formula	case	theory	remark	result
O at the (10-12)[1-210] symmetric tilt grain boundary of hcp Ru	area per solute atom of 0.69 nm²	RPBE	the same calculation in r2SCAN missed its lab check	segregation energy at the most stable site, relative to an interstitial site in bulk Ru (negative = favorable segregation) -1.19 eV
C at the coincidence boundary between Ru (0001) and WC-prototype TaN (0001) terminated by N	solute substitution for Ru at a distance of 0.3 Å from the interface plane, one solute per 1.01 nm², 16:13 surface-cell coincidence, 13.9° rotation, strain on TaN 2.2% and 2.2%	DFT (r2SCAN)	not checked against measurements; an idealized interface, with no sites tried inside the TaN; the solute relaxes over 1 Å off that site	solute trapping energy relative to an interstitial site in bulk Ru, negative if trapped -0.03 eV
C at the coincidence interface between Ru(0001) and β-Si<sub>3</sub>N<sub>4</sub>(0001)	interfacial solute density of one atom per 1.58 nm², 25:3 surface cells in coincidence at 30°, Si<sub>3</sub>N<sub>4</sub> side strained by 2.6% and 2.6%	RPBE	not checked against measurements; an idealized interface, with no sites tried inside the Si3N4	segregation energy at the most stable site, relative to an interstitial site in bulk Ru (negative = favorable segregation) -1.17 eV